DFT-PBEsol predicts that Th$_{2}$N$_{2}$Se (P$\bar{3}$m1) (+2% [1$\bar{1}$00] uniaxial strain) has an average volume per atom of 20 Å³/atom. revTPSS gives W$_{2}$RuNi (Pmm2) (+1% [001] uniaxial strain) a mean magnitude of the group velocity on the Fermi surface of 3.467 10⁵ m/s. PBEsol+DMFT predicts that YRh$_{3}$Sn$_{2}$ (P6mm) has a calculated band gap E$_{g}$ of 0.0 eV. DFT (r2SCAN) gives Tl$_{2}$VF$_{6}$ (Fm$\bar{3}$m) (remark: doubtful: the cells may be in different spin or electronic states, so their differences needn't come from the stated change; without LO-TO splitting) a highest-frequency Γ mode without LO–TO splitting of 601 1/cm. PET-OMat-S (machine-learned potential) predicts that Sc2MnNiAu8 (I4/mmm) has an enthalpy of formation of -0.4 eV atom⁻¹. DFT-PBEsol gives Cu$_{4}$Al$_{3}$GaGe$_{4}$ (I4mm) (remark: without LO-TO splitting) a highest-frequency Γ mode without LO–TO splitting of 317 1/cm. PET-OMat-S (machine-learned potential) gives ScPt$_{2}$Sn (P6$_{3}$/mmc) a VRH shear modulus G of 44.74 GPa, an E$_{VRH}$ of 121.2 GPa, a C$_{11}$ of 219.6 GPa, a C$_{12}$ of 126.4 GPa, a C$_{13}$ of 91.24 GPa and a C$_{33}$ of 200.9 GPa. DFT (r2SCAN) gives BaCa$_{2}$Al (P4/mmm) a ρλ figure of merit for basal-plane transport of 15.69 10⁻¹⁶ Ω m² and a bulk resistivity × MFP, c direction of 15.69 10⁻¹⁶ Ω m².